Computed values

Calculations on a Zn atom (neighbours O at 1.85, 1.91, 1.96 and 2.16 Å; nearest metal Zn at 2.75 Å; 2.4 Å from the defect) at an O vacancy (charge +2; the missing O was bonded to 1 In, 1 Ga and 1 Zn; nearest metals In at 2.1 Å, Ga at 2.3 Å, Zn at 2.4 Å, In at 3.0 Å and In at 3.4 Å) in amorphous InGaZnO4 with r2SCAN ΔSCF (remark: not checked against measurements; a learned potential made the glass; without the cell's charged background, about 0.2 eV higher per unit of positive charge) yield a Zn 2p BE shift vs. mean Zn BE of the defect-free film of 0.09 eV.